We ran GGA-PBE on an aluminum-for-germanium substitution in Mg2GeSiO6 in R3 (1 in 4) and found that its lattice parameter a is 4.901 Å, its c-axis length is 13.73 Å, its ⟨d⟩ from the doped site to its 6 NNs is 1.925 Å and its volume change per atom is -0.288 %.
We ran GGA-PBEsol on a lutetium-for-yttrium substitution in Mg2YB6 in P2/m (1 in 4) and found that its lattice parameter a is 3.145 Å, its lattice constant b is 3.635 Å, its c-axis length is 8.227 Å, its ⟨d⟩ from the doped site to its 12 NNs is 2.566 Å and its volume change per atom is -0.783 %.
We ran DFT-LDA on Cl substituting for C (next to 4 Ti and 2 W) in WTi5C6 in P-1 (1 in 18) and found that its lattice parameter a is 3.053 Å, its lattice constant b is 6.121 Å, its c-axis length is 6.789 Å, its ⟨d⟩ from the doped site to its 6 NNs is 2.378 Å and its volume change per atom is 3.250 %.
We ran GGA-PBEsol on LiAlS2 in R3m and found that its lattice parameter a is 3.750 Å and its c-axis length is 19.17 Å.